Computed values

r2SCAN meta-GGA predicts that Sc4Pd7Ge6 [Im-3m, cubic] has a density of electronic states at εF of 0.54 per eV per atom.

r²SCAN+U predicts that CeMn(PO4)2 [P-3m1] has a site-projected magnetic moment of Ce of 0.15 Bohr magnetons and a site-projected magnetic moment of Mn of 4.22 Bohr magnetons.

r2SCAN meta-GGA gives TiCr6P4 [P-6m2, hexagonal] a Ti 3d electron count per atom (filled states) of 2.9, a Ti 3d-band center vs. EF (occupied states) of -2.54 eV, a Cr 3d electron count per atom (filled states) of 5.3, a Cr 3d-band center vs. EF (occupied states) of -2.31 eV, a P 3p electron count per atom (filled states) of 3.7 and a P 3p-band center vs. EF (occupied states) of -4.94 eV.

r2SCAN meta-GGA predicts that Y2NiPt [P21/m] has a reflectivity at 450 nm of 48 %, a reflectivity at 550 nm of 54 %, a reflectivity at 633 nm of 54 % and a reflectivity at 650 nm of 54 %.

r2SCAN meta-GGA predicts that Sr2CaLaPt [P4/mmm, tetragonal] has a Vzz at the Sr nucleus of -9.08 ×10²¹ V/m², a Sr quadrupolar asymmetry parameter ηQ of 0.07, a magnitude of CQ(Sr) of 66.9 MHz, a max. NQR freq. (Sr) of 11.2 MHz, a Vzz at the Ca nucleus of 0.92 ×10²¹ V/m² and a Ca quadrupolar asymmetry parameter ηQ of 0.00.

r2SCAN meta-GGA predicts that Ba4HfRu3O12 [R-3m] has a bulk modulus K of 133 GPa.

r2SCAN meta-GGA gives MgZrFe4 [F-43m, cubic] an ε2^inter(3 eV) of 18 and an ε2^inter(5 eV) of 8.3.

r²SCAN+rVV10 predicts that YGaTe2 [R-3m, rhombohedral] has an ε2^inter(0.5 eV) of 0.00, an ε2^inter(0.75 eV) of 0.00, an ε2^inter(1 eV) of 0.04, an ε2^inter(1.25 eV) of 0.14, an ε2^inter(1.5 eV) of 0.23 and an ε2^inter(2 eV) of 3.1.